Simulation summary

HSE06 gives CdV2Te4 (space group C2/m) a formation energy from the elements of -0.65 eV per atom. PBEsol gives B2CS (space group I-42d) a formation energy from the elements of -0.25 eV per atom. PBEsol predicts that tetragonal Nb₅MoSn₂ (space group No. 115) has a formation energy from the elements of -0.22 eV per atom. r²SCAN gives NaZnAs (space group P-6m2) a formation energy from the elements of -0.51 eV per atom. SCAN+rVV10 predicts that tetragonal AgInSn₂ (space group No. 123) (remark: doubtful: it relaxed to a cell whose proportions differ from the given one's by over 8%) has a formation energy from the elements of 0.09 eV per atom. LDA predicts that tetragonal TaFeRh₂ (space group No. 123) (remark: doubtful: it includes the strain energy of another functional's geometry) has a formation energy from the elements of -0.43 eV per atom. mBEEF predicts that tetragonal CaFeMnGe₂ (space group No. 119) (remark: doubtful: it includes the strain energy of another functional's geometry) has a formation energy from the elements of -0.34 eV per atom. MACE-MPA-0 (machine-learned potential) predicts that cubic TiCuZnIn (space group No. 216) has a formation energy from the elements of -0.02 eV per atom. LDA predicts that tetragonal Rb₂TeF₄Br₂ (space group No. 139) has a formation energy from the elements of -2.14 eV per atom. N12 predicts that TiRh2 (space group P63/mmc) has a formation energy from the elements of -0.67 eV per atom. LDA predicts that PbSnSSe (space group R-3m) (remark: doubtful: it includes the strain energy of another functional's geometry) has a formation energy from the elements of -0.52 eV per atom. HSE06 gives tetragonal CsCdTlF₄ (space group No. 107) a formation energy from the elements of -2.30 eV per atom. MS2 gives Cs2PtH4 (space group I4/mmm) a formation energy from the elements of -0.40 eV per atom. r²SCAN gives hexagonal NbTiSi (space group No. 189) a formation energy from the elements of -0.73 eV per atom. HSE06 predicts that HfSi (space group Cmcm) (remark: doubtful: it includes the strain energy of another functional's geometry) has a formation energy from the elements of -0.87 eV per atom. Measurements on HfSi (Pnma) find a formation enthalpy of -34 kcal/mol (298 K, listed as formation energy). HSE06 predicts that triclinic Sr₃Ca₅Ru₂N₈ (space group No. 1) has a formation energy from the elements of -0.50 eV per atom. LDA predicts that tetragonal YZr₂Rh₃ (space group No. 123) has a formation energy from the elements of -0.79 eV per atom. LDA predicts that cubic CsRbV₂N₄ (space group No. 216) (remark: doubtful: it includes the strain energy of another functional's geometry) has a formation energy from the elements of -1.06 eV per atom. SevenNet-0 (machine-learned potential) gives DyIrSi3 (space group I4mm) a formation energy from the elements of -0.79 eV per atom. PET-OMat-S (machine-learned potential) gives Heusler ZrPd₂Al (space group No. 225) a formation energy from the elements of -0.81 eV per atom. MS-B86bl predicts that trigonal HfPd₂P₂ (space group No. 164) has a formation energy from the elements of -0.76 eV per atom. BEEF-vdW gives orthorhombic HfZrCN (space group No. 31) a formation energy from the elements of -0.95 eV per atom. r²SCAN predicts that monoclinic Li₂GeO₃ (space group No. 9) has a formation energy from the elements of -2.10 eV per atom. LDA gives trigonal Ga₄Al₂PSb₅ (space group No. 156) a formation energy from the elements of -0.18 eV per atom.